First-principles data

With PBEsol on r2SCAN+rVV10 geometries, we obtain for LaLuO$_{3}$ perovskite (P21/m film in (001) orientation, strained -3% along both in-plane directions, a ≤ b in the pseudocubic basis) (remark: not checked against measurements) an a-axis Born effective charge averaged over the La atoms of 4.27 e, an average Born effective charge of La along the b axis of 3.85 e, an average Born effective charge of La along the c axis of 4.35 e, an a-axis Born effective charge averaged over the Lu atoms of 3.92 e, an average Born effective charge of Lu along the b axis of 3.81 e and an average Born effective charge of Lu along the c axis of 3.81 e.
Calculations on LaScO$_{3}$ perovskite (P21/m film in (001) orientation, strained -2% along both in-plane directions, a ≤ b in the pseudocubic basis) with PBEsol on r2SCAN+rVV10 geometries (remark: not checked against measurements) yield an a-axis Born effective charge averaged over the La atoms of 4.28 e, an average Born effective charge of La along the b axis of 3.98 e, an average Born effective charge of La along the c axis of 4.37 e, an a-axis Born effective charge averaged over the Sc atoms of 4.14 e, an average Born effective charge of Sc along the b axis of 4.09 e and an average Born effective charge of Sc along the c axis of 3.95 e.
Calculations on (La, Ta) co-doped anatase TiO$_{2}$ (1 La_Ti + 1 Ta_Ti in 16 f.u.) (stress-free C2 structure, lowest-energy arrangement identified, parent anatase axes, a ≤ b) with PBEsol on r2SCAN+rVV10 geometries (remark: not checked against measurements) yield an a-axis Born effective charge averaged over the La atoms of 4.40 e, an average Born effective charge of La along the b axis of 4.40 e, an average Born effective charge of La along the c axis of 4.93 e, an a-axis Born effective charge averaged over the O atoms of -3.05 e, an average Born effective charge of O along the b axis of -3.05 e and an average Born effective charge of O along the c axis of -2.66 e.
With PBEsol on r2SCAN+rVV10 geometries, we obtain for LaInO$_{3}$ perovskite (SG Pnma, σ$_{ij}$ = 0, pseudocubic a ≤ b ≤ c) (remark: not checked against measurements) an a-axis Born effective charge averaged over the La atoms of 3.88 e, an average Born effective charge of La along the b axis of 4.32 e, an average Born effective charge of La along the c axis of 4.32 e, an a-axis Born effective charge averaged over the In atoms of 3.37 e, an average Born effective charge of In along the b axis of 3.37 e and an average Born effective charge of In along the c axis of 3.37 e.
Calculations on LaAlO$_{3}$ perovskite (I4/mcm film in (001) orientation, strained -3% along both in-plane directions, a ≤ b in the pseudocubic basis) with PBEsol on r2SCAN+rVV10 geometries (remark: not checked against measurements) yield an a-axis Born effective charge averaged over the La atoms of 4.36 e, an average Born effective charge of La along the b axis of 4.36 e, an average Born effective charge of La along the c axis of 4.67 e, an a-axis Born effective charge averaged over the Al atoms of 2.89 e, an average Born effective charge of Al along the b axis of 2.89 e and an average Born effective charge of Al along the c axis of 2.91 e.
With PBEsol on r2SCAN+rVV10 geometries, we obtain for perovskite BaTiO3 with 2 La for Ba and 1 Ba vacancy in 8 formula units (lowest arrangement found, stress-free, space group Cm, pseudocubic axes a ≤ b ≤ c) (remark: not checked against measurements) an a-axis Born effective charge averaged over the La atoms of 4.36 e, an average Born effective charge of La along the b axis of 4.16 e, an average Born effective charge of La along the c axis of 4.16 e, an a-axis Born effective charge averaged over the Ba atoms of 2.75 e, an average Born effective charge of Ba along the b axis of 2.80 e and an average Born effective charge of Ba along the c axis of 2.80 e.
Calculations on perovskite CaTiO3 with 2 La for Ca and 2 Sc for Ti in 8 formula units (one quasi-random cell, stress-free, space group P1, pseudocubic axes a ≤ b ≤ c) with PBEsol on r2SCAN+rVV10 geometries (remark: not checked against measurements) yield an a-axis Born effective charge averaged over the La atoms of 4.19 e, an average Born effective charge of La along the b axis of 3.91 e, an average Born effective charge of La along the c axis of 4.20 e, an a-axis Born effective charge averaged over the Ca atoms of 2.41 e, an average Born effective charge of Ca along the b axis of 2.64 e and an average Born effective charge of Ca along the c axis of 2.46 e.
Calculations on LaErO$_{3}$ perovskite (SG Pnma, σ$_{ij}$ = 0, pseudocubic a ≤ b ≤ c) with PBEsol on r2SCAN+rVV10 geometries (remark: not checked against measurements) yield an a-axis Born effective charge averaged over the La atoms of 4.29 e, an average Born effective charge of La along the b axis of 4.29 e, an average Born effective charge of La along the c axis of 3.75 e, an a-axis Born effective charge averaged over the Er atoms of 3.95 e, an average Born effective charge of Er along the b axis of 3.95 e and an average Born effective charge of Er along the c axis of 3.86 e.
With PBEsol on r2SCAN+rVV10 geometries, we obtain for SrTiO$_{3}$ perovskite (2 La_Sr + 1 Sr vacancy per 4 f.u.) (lowest arrangement found, stress-free, space group Amm2, pseudocubic axes a ≤ b ≤ c) (remark: not checked against measurements) an a-axis Born effective charge averaged over the La atoms of 4.26 e, an average Born effective charge of La along the b axis of 4.49 e, an average Born effective charge of La along the c axis of 3.84 e, an a-axis Born effective charge averaged over the Sr atoms of 2.43 e, an average Born effective charge of Sr along the b axis of 2.53 e and an average Born effective charge of Sr along the c axis of 2.70 e.